Simulation summary

formula & space group & theory & remark & mixing enthalpy with respect to P2/m TiCo2Al5 and P2/m TaCo2Al5 [meV atom⁻¹] \\
\hline
TaTiCo4Al10 & C2/m, monoclinic & OFR2 & doubtful: it includes the strain energy of another functional's geometry & -0.113 \\